PET-OMat-S (machine-learned potential) run on rhombohedral SnInAlSrO6 (#146), (11-20)-plane biaxial strain: +2%, cell clamped out of plane finished: strain-induced change in total energy = 7.530 meV/atom, mean biaxial stress (tension positive) = 3.880 GPa
DFT-PBEsol run on tetragonal Ag5MgSr (#119), ε_[001] = -0.75%, uniaxial finished: mean atomic volume = 19.9 Å^3/atom
DFT-HSE06 run on orthorhombic Cu2SiS3 (#44) finished: mean atomic volume = 17.8 Å^3/atom
MACE-MPA-0 (machine-learned potential) run on orthorhombic CaKCsBrI3 (#44) (remark: without LO-TO splitting) finished: highest-frequency Γ mode without LO–TO splitting = 185 cm⁻¹
rev-vdW-DF2 run on orthorhombic ordered Hf0.25Zr0.25Ti0.5TaGe (#38) finished: electronic density of states near the Fermi level (within about 0.4 eV) = 0.562 states/eV per atom
PET-MAD-S 1.6+D3(BJ) (machine-learned potential) run on rhombohedral MgSrNBr (#166) finished: frequency of the lowest Γ-point optical mode (negative values denote imaginary frequencies) = 53.64 cm⁻¹
DFT-r2SCAN run on orthorhombic gallium(III) sulfide (Ga2S3) (#44), biaxial ε∥ = +0.5%, (001) plane finished: strain-induced change in total energy = 0.196 meV/atom, mean biaxial stress (tension positive) = 0.404 GPa
SevenNet-0 (machine-learned potential) run on tetragonal CuTiZr2 (#123), biaxial ε∥ = +1%, (100) plane finished: strain-induced change in total energy = 0.722 meV/atom, mean biaxial stress (tension positive) = 0.650 GPa
DFT (LDA) run on tetragonal In3CuLa (#107) finished: calculated VBM–CBM gap = 0.00 eV
DFT-HSE06 run on orthorhombic CdPbSe2 (#26) finished: calculated Eg (direct) = 2.406 eV, harmonic average of the effective mass of holes over crystal directions = 0.571 m_0
HSE06+D3(BJ) run on Bi2S2Te (C2/m), +0.75% uniaxial strain along [100] (remark: without LO-TO splitting) finished: highest-frequency Γ mode without LO–TO splitting = 256 cm⁻¹
DFT-r2SCAN run on Hf2Zr2CN3 (Pmm2), on the lattice of Hf2Ti2CN3 finished: average nearest-neighbor distance = 2.196 Å, ⟨d⟩ from the Zr site to its 6 NNs = 2.222 Å